At the PBE0-D3(BJ) on r2SCAN+rVV10 geometries level, one CO molecule in non-crystalline SiO₂ (guest in the most stable position of one cell, its centre 3.26 Å from the nearest atom of the empty glass, nearest guest–host pair C–O at 3.16 Å) (remark: not checked against measurements; a learned potential made the glass) shows an insertion energy (from the gas phase, negative when bound) of -0.31 eV.

According to PBEsol on r2SCAN geometries, an interstitial Mg in organosilicate glass (SiCOH) with CH₂ making up a quarter of the inter-silicon bridges (for q = 0, averaged over cells with only the lowest-energy site of each counted) (remark: not checked against measurements; the glass is a bond-switching model) has a formation energy in the Mg-rich limit (bulk Mg reference) of 0.85 eV and a dissolution energy with respect to a free Mg atom of -0.87 eV.

At the rev-vdW-DF2 on r2SCAN+rVV10 geometries level, one NO molecule in organosilicate glass (SiCOH) with CH3/Si = 1/3 (Si₃₀C₁₀O₅₅H₃₀ model) (guest in the most stable position of one cell, its centre 2.82 Å from the nearest atom of the empty glass, nearest guest–host pair O–H at 2.70 Å) (remark: not checked against measurements; the glass is a bond-switching model; the search can miss sites where the gas takes an electron or reacts) shows an insertion energy (from the gas phase, negative when bound) of -0.27 eV.

At the RPBE on r2SCAN geometries level, Al_Ta in elemental tantalum [Im3̄m, cubic] (remark: not checked against measurements) shows an Al defect formation energy (reference: elemental bulk Al) of -0.31 eV.